First-principles data

1. CHf2Mg in P6_3/mmc: DFT-PBEsol G_Hill 42.47 GPa, Young's modulus (Voigt–Reuss–Hill average) 112.0 GPa, c11 230.8 GPa, c12 77.88 GPa, c13 35.27 GPa, c33 182.3 GPa
2. Co5Pt in Cmmm: PET-OMat-S (machine-learned potential) G_Hill 93.08 GPa, Young's modulus (Voigt–Reuss–Hill average) 232.5 GPa, VRH Poisson's ratio 0.249, longitudinal wave velocity of the polycrystalline aggregate 4.913 km s⁻¹, v_t (polycrystal) 2.840 km s⁻¹, θ_D^el 412.9 K
3. Ge2LaSi3 in Imm2: PET-OMAD-S (machine-learned potential) G_Hill 49.32 GPa, Young's modulus (Voigt–Reuss–Hill average) 122.9 GPa, highest zone-center phonon frequency of the computed cell 317.9 cm^-1, ΔH_mix relative to LaGe5 (Immm) and LaSi5 (Immm) 11.82 meV/atom, VRH Poisson's ratio 0.245, longitudinal wave velocity of the polycrystalline aggregate 5.181 km s⁻¹
4. P2TaV in P-3m1: PET-OMat-S (machine-learned potential) G_Hill 109.7 GPa, Young's modulus (Voigt–Reuss–Hill average) 269.0 GPa, c11 228.5 GPa, c12 84.49 GPa, c13 142.6 GPa, c33 346.2 GPa
5. Ag2S4SiZn in I-4: PET-OMAD-S (machine-learned potential) G_Hill 20.61 GPa, Young's modulus (Voigt–Reuss–Hill average) 56.34 GPa, c11 92.50 GPa, c12 64.24 GPa, c13 60.48 GPa, c33 83.13 GPa
6. MoNbZr in Imma: SevenNet-0 (machine-learned potential) G_Hill 24.28 GPa, Young's modulus (Voigt–Reuss–Hill average) 69.43 GPa, VRH Poisson's ratio 0.430, longitudinal wave velocity of the polycrystalline aggregate 4.988 km s⁻¹, v_t (polycrystal) 1.749 km s⁻¹, θ_D^el 219.8 K
7. CGe11 in P3m1: MACE-MPA-0 (machine-learned potential) G_Hill 39.42 GPa, Young's modulus (Voigt–Reuss–Hill average) 99.25 GPa, c11 124.0 GPa, c12 45.98 GPa, c13 33.14 GPa, c33 144.8 GPa
8. Ag5Sn in R32: MACE-MPA-0 (machine-learned potential) G_Hill 19.02 GPa, Young's modulus (Voigt–Reuss–Hill average) 51.94 GPa, c11 91.37 GPa, c12 59.22 GPa, c13 45.00 GPa, c33 98.70 GPa
9. Au2CaSi in R-3m: PET-MAD-S 1.6 (machine-learned potential) G_Hill 28.81 GPa, Young's modulus (Voigt–Reuss–Hill average) 75.81 GPa, c11 136.2 GPa, c12 59.10 GPa, c13 47.98 GPa, c33 72.36 GPa
10. CdMgO3Zn in P3m1: MACE-MPA-0 (machine-learned potential) G_Hill 31.10 GPa, Young's modulus (Voigt–Reuss–Hill average) 84.79 GPa, c11 153.0 GPa, c12 72.84 GPa, c13 71.68 GPa, c33 196.2 GPa
11. FeMgO4 in Pnc2: MACE-MPA-0 (machine-learned potential) G_Hill 44.91 GPa, Young's modulus (Voigt–Reuss–Hill average) 116.8 GPa, VRH Poisson's ratio 0.301, longitudinal wave velocity of the polycrystalline aggregate 6.511 km s⁻¹, v_t (polycrystal) 3.477 km s⁻¹, θ_D^el 524.1 K
12. Co2Ni2GeSi in P4mm: MACE-MPA-0 (machine-learned potential) G_Hill 44.22 GPa, Young's modulus (Voigt–Reuss–Hill average) 122.3 GPa, c11 196.8 GPa, c12 180.7 GPa, c13 133.4 GPa, c33 287.9 GPa
13. Al3CuP2S2 in P-4m2: PET-OMat-S (machine-learned potential) G_Hill 39.80 GPa, Young's modulus (Voigt–Reuss–Hill average) 102.6 GPa, c11 148.3 GPa, c12 35.34 GPa, c13 62.46 GPa, c33 112.8 GPa
14. BaO6WZr in P312: CHGNet 0.3.0+D3(BJ) (machine-learned potential) G_Hill 25.38 GPa, Young's modulus (Voigt–Reuss–Hill average) 68.24 GPa, c11 166.3 GPa, c12 102.1 GPa, c13 45.26 GPa, c33 62.10 GPa
15. SrCaAu2Ga2 in P-3m1: SevenNet-0 (machine-learned potential) G_Hill 15.26 GPa, Young's modulus (Voigt–Reuss–Hill average) 41.36 GPa, c11 87.34 GPa, c12 51.82 GPa, c13 32.82 GPa, c33 48.73 GPa
16. BaBiHgK in F-43m: PET-MAD-S 1.6 (machine-learned potential) G_Hill 14.04 GPa, Young's modulus (Voigt–Reuss–Hill average) 34.85 GPa, c11 40.35 GPa, c12 13.42 GPa, c44 14.44 GPa, VRH Poisson's ratio 0.241